Calculated properties

With ωB97M-V//ωB97X-D3(BJ), we obtain for the electron-induced dipolar dissociation of gaseous CHF₂I into I⁻ and CHF₂⁺ (remark: not checked against measurements) a thermodynamic threshold energy at 0 K of 7.86 eV.

With B2GP-PLYP-D3(BJ)//ωB97X-D3(BJ), we obtain for the gas-phase ion-pair formation e⁻ + Mo(NtBu)2H2 → Mo(NtBu)2H⁺ + H⁻ + e⁻ (remark: not checked against measurements) a thermodynamic threshold energy at 0 K of 8.81 eV.

With ωB97M-V//ωB97X-D3(BJ), we obtain for the gas-phase dissociative electron attachment e⁻ + CuCp(CO) → Cu(CO) + Cp⁻ (remark: not checked against measurements) a thermodynamic threshold energy at 0 K of 2.03 eV.

With B2GP-PLYP-D3(BJ)//ωB97X-D3(BJ), we obtain for the gas-phase dissociative electron attachment e⁻ + AsH2(NHtBu) → AsH2⁻ + NHtBu (remark: not checked against measurements) a thermodynamic threshold energy at 0 K of 1.39 eV.

Calculations on the gas-phase ion-pair formation e⁻ + BMe2(NEtMe) → BMe2⁻ + NEtMe⁺ (rearranged) + e⁻ with r²SCAN-D4//ωB97X-D3(BJ) (remark: not checked against measurements) yield a thermodynamic threshold energy at 0 K of 10.37 eV.

With PBE0-D3(BJ)//ωB97X-D3(BJ), we obtain for the reaction Ir(SiH₃)(CO)(g) + e⁻ → Ir(CO)⁺(g) + SiH₃(g) + 2e⁻ (remark: not checked against measurements; includes a large, rough spin-orbit shift) a thermodynamic threshold energy at 0 K of 11.38 eV.

Calculations on the gas-phase EI fragmentation Pt(OH) + e⁻ → [OH]⁺ + Pt + 2e⁻ with B2GP-PLYP-D3(BJ)//ωB97X-D3(BJ) (remark: not checked against measurements; a ground state's spin is unsure) yield a thermodynamic threshold energy at 0 K of 15.92 eV.

Calculations on the gas-phase dissociative electron attachment e⁻ + IrMeF → IrMe + F⁻ with r²SCAN-D4//ωB97X-D3(BJ) (remark: not checked against measurements; a ground state's spin is unsure) yield a thermodynamic threshold energy at 0 K of 0.93 eV.

Calculations on the electron-induced dipolar dissociation of gaseous NbH₂ into H⁻ and NbH⁺ with B2GP-PLYP-D3(BJ)//ωB97X-D3(BJ) (remark: not checked against measurements) yield a thermodynamic threshold energy at 0 K of 9.12 eV.

With ωB97M-V//ωB97X-D3(BJ), we obtain for the gas-phase EI fragmentation Au(C₂H₄) + e⁻ → [C₂H₄]⁺ + Au + 2e⁻ (remark: not checked against measurements) a thermodynamic threshold energy at 0 K of 10.69 eV.

Calculations on the gas-phase dissociative electron attachment e⁻ + ZnCl2(thf) → ZnCl(thf) + Cl⁻ (thf: tetrahydrofuran) with r²SCAN-D4//ωB97X-D3(BJ) (remark: not checked against measurements) yield a thermodynamic threshold energy at 0 K of 1.03 eV.

Calculations on the process e⁻ + Mo(PF₃)₃ → Mo(PF₃)₂⁻ + PF₃ (DEA, gas phase) with PBE0-D3(BJ)//ωB97X-D3(BJ) (remark: not checked against measurements) yield a thermodynamic threshold energy at 0 K of 0.94 eV.

With PBE0-D3(BJ)//ωB97X-D3(BJ), we obtain for electron-impact cracking of CF₃CF=CHF gas to F⁺ + CHFCFCF₂ + 2e⁻ (parent molecule: (Z)-1,2,3,3,3-pentafluoropropene) a thermodynamic threshold energy at 0 K of 22.23 eV.

With B2GP-PLYP-D3(BJ)//ωB97X-D3(BJ), we obtain for the gas-phase ion-pair formation e⁻ + Mo(EtCp)(NO) → Mo(EtCp)⁺ (rearranged) + NO⁻ + e⁻ (remark: not checked against measurements; a ground state's spin is unsure; spin-contaminated) a thermodynamic threshold energy at 0 K of 8.68 eV.

Calculations on the process e⁻ + GaCl(PH₃) → GaCl⁻ + PH₃ (DEA, gas phase) with B2GP-PLYP-D3(BJ)//ωB97X-D3(BJ) (remark: not checked against measurements) yield a thermodynamic threshold energy at 0 K of 0.01 eV.

Calculations on the gas-phase dissociative ionization e⁻ + CF2=CH → CF2 + CH⁺ + 2 e⁻ (parent molecule: 2,2-difluorovinyl radical) with ωB97M-V//ωB97X-D3(BJ) (remark: not checked against measurements) yield a thermodynamic threshold energy at 0 K of 15.48 eV.